Formula; Space group; Theory; Result
La4C2Se; R-3m; r2SCAN+rVV10; EF-referenced center of mass of the occupied Se 4p partial DOS -3.69 eV
K2Tl2Te2S; C2/m; r2SCAN+rVV10; "EF-referenced center of mass of the occupied Te 5s partial DOS -10.83 eV; number of electrons in occupied 5p states per Te atom 4.6; EF-referenced center of mass of the occupied Te 5p partial DOS -2.08 eV; number of electrons in occupied 3p states per S atom 4.9; EF-referenced center of mass of the occupied S 3p partial DOS -2.37 eV"
CrSnS2; C2/m; r²SCAN; EF-referenced center of mass of the occupied S 3p partial DOS -3.14 eV
La4BiSbS2; P2/m; r2SCAN+rVV10; "EF-referenced center of mass of the occupied Bi 6p partial DOS -2.14 eV; number of electrons in occupied 5s states per Sb atom 1.5; EF-referenced center of mass of the occupied Sb 5s partial DOS -9.07 eV; number of electrons in occupied 5p states per Sb atom 3.7; EF-referenced center of mass of the occupied Sb 5p partial DOS -2.25 eV; number of electrons in occupied 3p states per S atom 4.6"
La6SiP2Se3; C2/m; r2SCAN+rVV10; "EF-referenced center of mass of the occupied P 3p partial DOS -2.52 eV; number of electrons in occupied 4p states per Se atom 4.5; EF-referenced center of mass of the occupied Se 4p partial DOS -3.99 eV"
Cs3CeCu2Br9; P-3m1; r2SCAN+rVV10; "EF-referenced center of mass of the occupied Cu 3d partial DOS -1.65 eV; number of electrons in occupied 4p states per Br atom 5.5; EF-referenced center of mass of the occupied Br 4p partial DOS -2.84 eV"
Y6BSe3S2; C2/m; r²SCAN; EF-referenced center of mass of the occupied S 3p partial DOS -5.36 eV
Pt2GaSe3; P-3m1; r2SCAN+rVV10; EF-referenced center of mass of the occupied Se 4p partial DOS -4.49 eV